formula & symmetry & case & theory & remark & average electron effective mass [m₀] \\
\hline
ordered Mg$_{0.2}$Hg$_{0.2}$Zn$_{0.6}$Se & Imm2 & - & WC & - & 0.09 \\
MgAg$_2$GeSe$_4$ & Ama2 & - & MS1 & - & 0.10 \\
C20H16 & P-1 & at 3 GPa & HISS & doubtful & 2.99 \\
ordered Hg$_{0.375}$Mg$_{0.625}$S$_{0.875}$Se$_{0.125}$ & P3m1 & ε$_{biax}$ = -1% in the (0001) plane & GGA-PBEsol & - & 0.14 \\
C$_9$H$_3$Cl$_2$NO$_2$S & C2/c & under 3 GPa & HSE06+D3 & - & 3.31 \\
fergusonite LuNbO4 & C2/c & on the lattice of DyNbO4 & HISS & doubtful & 1.29 \\
Ga$_7$N$_2$P$_5$ & I-4m2 & under uniaxial strain of +0.75% in the [001] direction & GGA-PBEsol & - & 0.08 \\
KTlO & C2/m & - & HSE & - & 0.39 \\
C$_7$H$_6$P$_2$ & P2$_1$ & - & DFT-LDA & doubtful & 3.09 \\
BaAs$_2$Cl$_8$ & C2/m & - & r²SCAN+D3(BJ) & - & 1.05 \\
Mg$_3$Zn$_3$S$_4$Te$_2$ & P3m1 & - & AM05 & - & 0.17 \\
As$_2$SO$_2$ & C2 & ε$_{biax}$ = +4.5% in the (001) plane & r²SCAN+D3(BJ) & - & 0.88 \\
ordered Cd$_{0.5}$Zn$_{0.5}$Te & P-4m2 & under uniaxial strain of +3% in the [110] direction, other dimensions fixed & GLLB-SC & - & 0.08 \\
NiCo2HfO6 & R3 & +2.4% biaxial strain in the (0001) plane & HSE & - & 1.37 \\
K2AcBiS4 & No. 10 & - & GGA-PBEsol & doubtful & 0.40 \\
LuGeNO$_2$ & Imma & - & TM & - & 0.66 \\
Al4P3Sb & P-4m2 & on the lattice of Al4As3Sb & r²SCAN & doubtful & 0.31 \\
InAl$_6$Sb$_7$ & R3 & fixed InGa$_6$Sb$_7$ cell & HSEsol & - & 0.29 \\
CuCN & P6mm & +2.4% biaxial strain in the (11-20) plane, other dimensions held & HSE & doubtful & 0.49 \\
Ag2UO4 & I4/mmm & - & HSE & - & 0.54 \\
β-germanium(IV) nitride & - & applied [1-100]–[11-20] shear of +1.2% & r²SCAN & - & 0.25 \\
As$_2$S$_2$Se & R-3m & - & rev-vdW-DF2 & - & 0.16 \\
BaSr$_2$MgAs$_2$O & I4mm & fixed BaSr$_2$MgSb$_2$O cell & HSE & - & 0.11 \\
Fr$_2$NiF$_6$ & Fm-3m & (001)-plane biaxial strain: +1.5%, cell clamped out of plane & r²SCAN & doubtful & 5.93 \\